transition-state theory on rev-vdW-DF2//r2SCAN+rVV10 (no better than guessing on published processes) gives the initial uptake of MoCl5 after the inhibitor aniline (100 Pa; a layer with a one-molecule gap in each cell wherever it stays) on bare Co(0001) versus amorphous SiO2 with 4.1 OH per nm² (precursor at 10 Pa) (remark: this method missed its lab check on sticking probabilities; first steps on ideal surfaces, not a film's selectivity; one patch of a glass that a learned potential made; the slab has a lower form; this approach missed its lab check on selectivity; uptake on Co(0001) may be too high; uptake on SiO2 may be too low) a decadic logarithm of the uptake rate ratio r(Co(0001))/r(SiO2) at 250 °C of 2.0, a decadic logarithm of the uptake rate ratio r(Co(0001))/r(SiO2) at 400 °C of 2.5 and a decadic logarithm of the uptake rate ratio r(Co(0001))/r(SiO2) at 550 °C of 2.8.